O$_6$Y$_3$Zr (P2$_1$/m, monoclinic) by r2SCAN => net moment 0.00 μB per atom
ErIrP(112) surface (Pnma, orthorhombic) by r2SCAN => surface energy 1.41 J/m²